NaBa12Ag6 [Im-3] by r²SCAN => formation energy -0.17 eV per atom